Computed values

r2SCAN+rVV10 with HSE06 band edges gives a Se vacancy (V<sub>Se</sub>) in ordered W<sub>0.5</sub>Mo<sub>0.5</sub>Se<sub>2</sub> (Cmm2) (site 4e at 0 0.12 0.33, in the growth that favours it most) a formation energy with the Fermi level at midgap of 1.97 eV. r2SCAN with HSE06 band edges gives P vacancy in zinc-blende AlP (F-43m) (in the growth that favours it most) a formation energy with the Fermi level at midgap of 2.61 eV. r2SCAN+rVV10 with HSE06 band edges gives a C-for-As substitution (C<sub>As</sub>) in CaAs (calcium arsenide) (P-62m) (site 2e at 0 0 0.29, in the growth that favours it most) (remark: further charges may be stable) a formation energy with the Fermi level at midgap of 3.54 eV. r2SCAN+rVV10 with HSE06 band edges gives antisite Bi on the Sc sublattice (Bi<sub>Sc</sub>) in BiScTe<sub>3</sub> (bismuth scandium telluride) (R3m) (in the growth that favours it most) (remark: further charges may be stable) a formation energy with the Fermi level at midgap of -0.05 eV. r2SCAN with HSE06 band edges predicts that a P-for-As substitution (P<sub>As</sub>) in MgAs<sub>4</sub> (magnesium arsenide) (P4<sub>1</sub>2<sub>1</sub>2) (site 8b at 0.02 0.9 0.13, in the growth that favours it most) has a formation energy with the Fermi level at midgap of 0.12 eV. r2SCAN+rVV10 with HSE06 band edges predicts that Si on Ga's site in CdGaSbS (R3m) (in the growth that favours it most) has a formation energy with the Fermi level at midgap of 0.49 eV. r2SCAN+rVV10 with HSE06 band edges gives an O-for-As substitution (O<sub>As</sub>) in AsLaSeSr (R3m) (in the growth that favours it most) a formation energy with the Fermi level at midgap of 0.13 eV. r2SCAN with HSE06 band edges gives an O-for-P substitution (O<sub>P</sub>) in FeP<sub>4</sub>Si<sub>4</sub> (P1) (site 1a at 0.76 0.64 0.56, in the growth that favours it most) a formation energy with the Fermi level at midgap of 2.38 eV. r2SCAN with HSE06 band edges predicts that N on O's site in Ca2Al2Sn2O9 (Pbcn) (site 4c at 0 0.47 0.25, in the growth that favours it most) has a formation energy with the Fermi level at midgap of 2.81 eV. r2SCAN with HSE06 band edges gives O on N's site in Ga27As26N (P1) (in the growth that favours it most) a formation energy with the Fermi level at midgap of 0.69 eV. r2SCAN with HSE06 band edges predicts that an O-for-N substitution (O<sub>N</sub>) in ordered Ga<sub>0.25</sub>Al<sub>0.75</sub>N (Cm) (site 2a at 0.44 0 0.76, in the growth that favours it most) has a formation energy with the Fermi level at midgap of 0.44 eV. r2SCAN with HSE06 band edges predicts that Cu on Hg's site in Cu2HgSiS4 (Pmn21) (in the growth that favours it most) has a formation energy with the Fermi level at midgap of 0.16 eV.